Simulation summary

According to ωB97M-V/SMD//B3LYP-D4, Ga–P oxidation by Cl2(aq) in GaP modeled as the Ga(OH)2(H2O)-PH2 cluster (3 further explicit waters, etchant at 1 mol/L, multistep oxidation) (remark: this method missed its lab check; the vibrations don't confirm a saddle; includes the metal's uptake of water; the metal may hold too few waters) has an electronic energy of the third transition state relative to the separated reactants (Ga-Cl forms and P-Cl breaks) of -297.8 kJ/mol.

At the ωB97M-V/SMD//B3LYP-D4 level, HF-promoted Si–N hydrolysis of the silicon nitride model cluster Si(NHSiH3)2F-NHSiH3 in water (3 further explicit waters, etchant at 1 mol/L, associative path) (remark: this method missed its lab check) shows an electronic energy of TS3 (Si-N bond cleavage) relative to the separated reactants of -36.6 kJ/mol and a ΔEel(separated reactants → product complex) of -77.7 kJ/mol.

At the ωB97M-V/SMD//B3LYP-D4 level, Si–O bond cleavage in the silicon cluster model SiH2(SiH3)-OH by HF in aqueous solution (3 further explicit waters, etchant at 1 mol/L, associative path) (remark: this method missed its lab check; no saddle was found, so a constrained structure stands in for it) shows an electronic energy of TS3 (Si-O bond cleavage) relative to the separated reactants of -31.9 kJ/mol.

According to ωB97M-V/SMD//B3LYP-D4, Ge–Ge oxidation in GeH(GeH3)(OH)–GeH3 (Ge cluster model) by CH3CO3H(aq) (3 further explicit waters, etchant at 1 mol/L, multistep oxidation) (remark: this method missed its lab check; probably too high, as this functional overestimates saddles with a long O-O bond) has an electronic energy of the third transition state relative to the separated reactants (Ge-O forms, Ge-Ge breaks and O-O breaks) of 50.2 kJ/mol.

According to ωB97M-V/SMD//B3LYP-D4, the aqueous cleavage of the Sb-O bond of Sb(OH)2-OSb(OH)2 (a cluster model of the native oxide of a III-V compound of Sb) by HF2⁻ (3 further explicit waters, etchant at 1 mol/L, associative path) (remark: this method missed its lab check; no saddle was found, so a constrained structure stands in for it) has an electronic energy of TS3 (Sb-O bond cleavage) relative to the separated reactants of -48.1 kJ/mol.

At the ωB97M-V/SMD//B3LYP-D4 level, the combined attack of HF(aq) and H3O⁺(aq) that cleaves the Si–N bond in silicon nitride modeled as the cluster Si(NHSiH3)2F-NHSiH3 (3 further explicit waters, etchant at 1 mol/L, its parts already together, associative path) (remark: this method missed its lab check) shows a relative electronic energy of TS3 (Si–O bond forming, separated reactants = 0) of -96.4 kJ/mol, an IM4 adduct electronic energy relative to the sum of the isolated reactant energies of -137.2 kJ/mol, an electronic energy ΔE of transition state 4 (H transfer) with respect to the free reactants of -122.8 kJ/mol, a relative electronic energy of adduct IM5 (separated reactants as zero) of -124.1 kJ/mol, an electronic energy of the fifth transition state relative to the separated reactants (2 H transfers) of -114.7 kJ/mol and an electronic energy of the sixth intermediate relative to the separated reactants (adduct) of -173.7 kJ/mol.

According to ωB97M-V/SMD//B3LYP-D4, Hf–O bond cleavage by F⁻ in the hafnium silicate cluster model HfF3-OSi(OH)3 in aqueous solution (3 further explicit waters, etchant at 1 mol/L, a path on which the metal first binds the new group) (remark: this method missed its lab check; no saddle was found, so a constrained structure stands in for it; includes the metal's uptake of water; the metal may hold too few waters; forms with a further bridge, which can be much lower, were left out) has an electronic energy of TS3 (Hf-O bond cleavage) relative to the separated reactants of -141.2 kJ/mol.

According to ωB97M-V/SMD//B3LYP-D4, the wet-etch step in which aqueous HF2⁻ breaks the Si-O bond of the SiO2 cluster model Si(OSiH3)F2-OSiH3 (3 further explicit waters, etchant at 1 mol/L, associative path) (remark: this method missed its lab check) has an electronic energy of TS3 (Si-O bond cleavage) relative to the separated reactants of -77.3 kJ/mol and a ΔEel(separated reactants → product complex) of -98.6 kJ/mol.

According to ωB97M-V/SMD//B3LYP-D4, the Si–H oxidation reaction between Si(OH)3-H and CH3C(O)OOH in water (3 further explicit waters, etchant at 1 mol/L, multistep oxidation) (remark: this method missed its lab check; probably too high, as this functional overestimates saddles with a long O-O bond) has an electronic energy of the third transition state relative to the separated reactants (H-O forms, Si-H breaks, O-O breaks and 2 H transfers) of 46.3 kJ/mol.

At the ωB97M-V/SMD//B3LYP-D4 level, the aqueous cleavage of the B-N bond of B(NH2)(OH)-NHB(NH2)2 (a cluster model of boron nitride) by HF with H3O⁺ (3 further explicit waters, etchant at 1 mol/L, its parts already together, associative path) (remark: this method missed its lab check; no saddle was found, so a constrained structure stands in for it) shows an electronic energy of TS3 (B-N bond cleavage) relative to the separated reactants of -86.3 kJ/mol.

According to ωB97M-V/SMD//B3LYP-D4, the wet-etch step in which aqueous HF2⁻ breaks the Ga-As bond of the GaAs cluster model Ga(OH)2(H2O)-AsH2 (3 further explicit waters, etchant at 1 mol/L, a path on which the metal first binds the new group) (remark: this method missed its lab check; the vibrations don't confirm a saddle; includes the metal's uptake of water; the metal may hold too few waters) has an electronic energy of TS3 (Ga-As bond cleavage) relative to the separated reactants of -54.7 kJ/mol.

According to ωB97M-V/SMD//B3LYP-D4, the Si–N bond-breaking reaction of Si(NHSiH3)2F-NHSiH3 (a cluster representing silicon nitride) with HF and acetic acid in water (3 further explicit waters, etchant at 1 mol/L, its parts already together, associative path) (remark: this method missed its lab check) has an electronic energy of TS3 (Si-N bond cleavage) relative to the separated reactants of -57.8 kJ/mol and a ΔEel(separated reactants → product complex) of -108.5 kJ/mol.